DFT results

formula & space group & functional & remark & result \\
\hline
NpBi$_2$TlO$_8$ & #12 & DFT-HSE06 & - & computed smallest direct gap 1.58 eV; computed E$_g$^SOC 1.17 eV; computed minimum direct band gap with spin-orbit coupling 1.37 eV \\
Gd2H2ICl3 & P3m1 & DFT-HSE06 & - & computed smallest direct gap 4.06 eV; computed E$_g$^SOC 3.60 eV \\
Eu2SeI2 & R-3m & DFT-HSE06 & - & computed smallest direct gap 1.97 eV \\
BaCl$_4$ & #2 & DFT-HSE06 & - & computed smallest direct gap 4.00 eV; computed E$_g$^SOC 3.94 eV \\
CuBi$_2$F$_{12}$ & #2 & r²SCAN+rVV10 & - & computed smallest direct gap 0.86 eV; computed E$_g$^SOC 0.77 eV \\
Ti$_4$Nd$_2$O$_{11}$ & #15 & DFT-HSE06 & 4f levels left out & computed smallest direct gap 4.92 eV \\
Hg$_2$Ag$_2$BaO$_4$ & #125 & DFT-HSE06 & - & computed smallest direct gap 2.46 eV; computed E$_g$^SOC 1.96 eV; computed minimum direct band gap with spin-orbit coupling 2.37 eV \\
K2PtCl6-type K$_2$SiH$_6$ & - & DFT-HSE06 & - & computed smallest direct gap 3.57 eV; computed E$_g$^SOC 3.11 eV \\
C$_3$H$_{14}$FInN$_2$O$_6$P$_2$ & #2 & DFT-HSE06 & - & computed smallest direct gap 6.91 eV; computed E$_g$^SOC 6.89 eV \\
Rb2KZrOF5 & I4mm & DFT-r2SCAN & - & computed smallest direct gap 5.35 eV \\
MnZn$_2$Se$_3$ & #9 & DFT-HSE06 & - & computed smallest direct gap 2.68 eV \\
C$_{12}$H$_{11}$IN$_2$O & #2 & DFT-HSE06 & - & computed smallest direct gap 4.04 eV; computed E$_g$^SOC 3.94 eV; computed minimum direct band gap with spin-orbit coupling 4.04 eV \\